* OH-terminated amorphous SiO2 (4.1 OH nm⁻²), etch step (*O)SiF3 + NH3(g) → *OH + SiF3(NH2)(g) (NH3 breaking the last Si-O back bond; once the site has reacted with 2 HF), reacting Si initially has nearest neighbors F at 1.56, 1.57 and 1.57 Å and O at 1.60 Å and loses its bond to the one at 1.60 Å, 1.45 nm² cell: transition-state theory on HSE06-D3(BJ)//r²SCAN+rVV10 (remark: r2SCAN+rVV10 missed its lab check on barriers; a higher saddle may lie on the way; one patch of a glass that a learned potential made; one site of one small amorphous model; the surface is metastable, as it has a lower form) log10 of the forward rate per vacant site (s⁻¹) from the gas at a reactant partial pressure of 1 Torr and 250 °C -6.5, log10 of the forward rate per vacant site (s⁻¹) from the gas at a reactant partial pressure of 1 Torr and 600 °C -3.2, common logarithm of the rate coefficient in s⁻¹ for crossing the barrier from the adsorbed state at 25 °C -14.5, common logarithm of the rate coefficient in s⁻¹ for crossing the barrier from the adsorbed state at 250 °C -2.6, common logarithm of the rate coefficient in s⁻¹ for crossing the barrier from the adsorbed state at 600 °C 3.7